r2SCAN meta-GGA gives PbGe2O6 (space group P-31m) a mean sound velocity (Debye average) of 3.97 km/s, a maximum speed of sound in any direction of 6.91 km/s, a lowest elastic wave velocity along any direction of 3.31 km/s, a Zac (polycrystalline) of 49.5 MRayl and a Cahill's glass limit of the phonon thermal conductivity at room temperature of 1.27 W/m·K.
r2SCAN+rVV10 gives In4Te3 (space group Pnnm) a mean sound velocity (Debye average) of 1.84 km/s, a maximum speed of sound in any direction of 3.41 km/s, a lowest elastic wave velocity along any direction of 1.15 km/s, a Zac (polycrystalline) of 18.4 MRayl and a Cahill's glass limit of the phonon thermal conductivity at room temperature of 0.34 W/m·K.
r2SCAN meta-GGA predicts that Li2ZnNb4O12 (space group P1) has a mean sound velocity (Debye average) of 4.01 km/s, a maximum speed of sound in any direction of 6.79 km/s, a lowest elastic wave velocity along any direction of 3.35 km/s, a Zac (polycrystalline) of 32.2 MRayl and a Cahill's glass limit of the phonon thermal conductivity at room temperature of 1.24 W/m·K.
r2SCAN meta-GGA predicts that LiTaO2 (space group P63/mmc) has a mean sound velocity (Debye average) of 3.75 km/s, a maximum speed of sound in any direction of 7.14 km/s, a lowest elastic wave velocity along any direction of 2.63 km/s, a Zac (polycrystalline) of 56.7 MRayl and a Cahill's glass limit of the phonon thermal conductivity at room temperature of 1.33 W/m·K.
r2SCAN+U predicts that Ag3F8 (space group P21/c) has a mean sound velocity (Debye average) of 1.69 km/s, a maximum speed of sound in any direction of 3.73 km/s, a lowest elastic wave velocity along any direction of 1.04 km/s, a Zac (polycrystalline) of 15.4 MRayl and a Cahill's glass limit of the phonon thermal conductivity at room temperature of 0.56 W/m·K.
r2SCAN meta-GGA predicts that ruthenium tetraphosphide (space group C2221) has a mean sound velocity (Debye average) of 5.39 km/s, a maximum speed of sound in any direction of 9.24 km/s, a lowest elastic wave velocity along any direction of 3.81 km/s, a Zac (polycrystalline) of 38.9 MRayl and a Cahill's glass limit of the phonon thermal conductivity at room temperature of 1.25 W/m·K.
r2SCAN+rVV10 gives ZnPt3O6 (space group Cmmm) a mean sound velocity (Debye average) of 2.73 km/s, a maximum speed of sound in any direction of 5.97 km/s, a lowest elastic wave velocity along any direction of 1.23 km/s, a Zac (polycrystalline) of 59.5 MRayl and a Cahill's glass limit of the phonon thermal conductivity at room temperature of 1.00 W/m·K.
r2SCAN meta-GGA gives beta-tantalum oxynitride a mean sound velocity (Debye average) of 3.99 km/s, a maximum speed of sound in any direction of 7.22 km/s, a lowest elastic wave velocity along any direction of 2.92 km/s, a Zac (polycrystalline) of 72.6 MRayl and a Cahill's glass limit of the phonon thermal conductivity at room temperature of 1.29 W/m·K.